First-principles data

Compound & Space group & System & Method & Remark & Surface energy per unit area [J/m2] \\
\hline
Mo$_{6}$Cr$_{7}$(10$\bar{1}$1) surface & R$\bar{3}$m, no. 166 & 12.3 Å film & HISS & doubtful: it includes the strain energy of another functional's geometry & 3.2 \\
ordered AgTe$_{0.5}$S$_{0.5}$(1 0 0) surface & Cmc2$_{1}$, no. 36 & 4.4 Å film & GGA-PBEsol & - & 0.3 \\
GdRuSi(1 0 0) surface & P4/nmm, no. 129 & 8.3 Å film & MACE-MPA-0 (machine-learned potential) & - & 1.6 \\
lanthanum monoxide (LaO) & I$\bar{4}$3m, no. 217 & (0 0 1) surface plane, 11.1 Å film & r²SCAN & - & 0.6 \\
Ag$_{5}$Al(0 1 0) surface & Cmmm, no. 65 & 12.1 Å film & r2SCAN+D4 & - & 1.3 \\
La$_{5}$As$_{4}$Bi(1 1 0) surface & I4/mmm, no. 139 & 12.4 Å film & r2SCAN+SOC & doubtful: it includes the strain energy of another functional's geometry & 0.6 \\
Pb3S2Se & Immm & (100) surface, 6.3 Å film & LAK & doubtful: it includes the strain energy of another functional's geometry & 0.6 \\
MgB(11$\bar{2}$0) surface & R$\bar{3}$m, no. 166 & 9.4 Å film & LDA & doubtful: it includes the strain energy of another functional's geometry & 1.8 \\
Fe3Co2Pt & P-3m1 & (10-10) surface, 10.5 Å film & r²SCAN & - & 2.2 \\
Ti$_{2}$Al$_{3}$(1 1 0) surface & P4/m, no. 83 & 17.7 Å film & HSE06 & doubtful: it includes the strain energy of another functional's geometry & 2.4 \\
ScZr$_{3}$In$_{3}$(0001) surface & P6$_{3}$/m, no. 176 & 7.3 Å film & PET-MAD-S 1.6 (machine-learned potential) & - & 1.2 \\
Bi$_2$IrSc$_4$ & I4/mcm & (101) surface plane, 12.3 Å film & r²SCAN & - & 1.2 \\